CoPd5 (C2/m); PBEsol; mean distance from the Pd site to its 12 nearest neighbours: 2.707 Å
Pd2Pt2Ni7 (C2/m); PBEsol; mean distance from the Pd site to its 12 nearest neighbours: 2.592 Å